DFT results

Pca2_1 HfO2 (010) slab in vacuum (6 cation layers), polar axis ∥ c, 1 (3 O → 2 N)/26 Å² per face by r2SCAN+rVV10 (remark: not checked against measurements) -> d_1,2 (cation layers numbered from the surface, mean of both surfaces) 2.289 Å, d_2,3 (cation layers numbered from the surface, mean of both surfaces) 2.670 Å, d_3,4 (cation layers numbered from the surface, mean of both surfaces) 2.331 Å
a free-standing (001) film of 6 cation layers cut from monoclinic (P21/c) Hf0.5Zr0.5O2, Hf and Zr in alternate planes, 1×2 cell, bare by r2SCAN+rVV10 (remark: not checked against measurements) -> d_1,2 (cation layers numbered from the surface, mean of both surfaces) 2.622 Å, d_2,3 (cation layers numbered from the surface, mean of both surfaces) 2.627 Å, d_3,4 (cation layers numbered from the surface, mean of both surfaces) 2.627 Å